{"compound": "Ag4 Cu1 Ir1", "space_group": "No. 97", "system": "at the lattice parameters of Mg₄IrCu", "method": "r2SCAN", "ρλ figure of merit for c-axis transport [10⁻¹⁶ Ω m²]": 18.77}
{"compound": "Ag1 Al6 Au3 Sr2", "space_group": "No. 187", "method": "PBEsol", "ΔEf [eV/atom]": -0.50}
{"compound": "Al1 Ba3 O1", "space_group": "No. 221", "method": "r2SCAN", "cell volume per atom [Å³/atom]": 32.7}
{"compound": "Cd1 Hg2 S2 Te2 Zn1", "space_group": "No. 8", "method": "SOGGA11-X", "remark": "doubtful: it includes the strain energy of another functional's geometry", "E_mix (ref. CdHg₂ZnTe₄ and CdHg₂ZnS₄, both Cm) [meV per atom]": 57.43}
{"compound": "As1 Mg2 P3 Si2", "space_group": "No. 5", "method": "PBEsol", "ΔEf [eV/atom]": -0.38}
{"compound": "Fr2 I5 Nb1 Se1", "space_group": "No. 107", "method": "revM06", "computed bandgap [eV]": 3.17}
{"compound": "Al1 Ga1 Ge2 Nb8", "space_group": "No. 89", "method": "PBEsol", "elastic-constant Debye temperature TD [K]": 450.2}
{"compound": "B2 Mo2 Zr1", "space_group": "No. 139", "system": "at the lattice parameters of ZrV₂B₂", "method": "HSE06", "density of states N(E) averaged over approximately EF ± 0.2 eV [states/eV per atom]": 0.217}